Calculated properties

Crystal; Symmetry; Functional; Resistivity at 300 K of a square wire 8 nm wide in r2SCAN [μΩ cm]
LuZn2Al; Fm-3m; DFT (r2SCAN); 35.8
NbGaGe; Cmcm, no. 63; DFT (r2SCAN); 32.7
LiMgSi; F-43m; DFT (r2SCAN); 30.0
LaSn₂; Cmmm, no. 65; DFT (r2SCAN); 45.3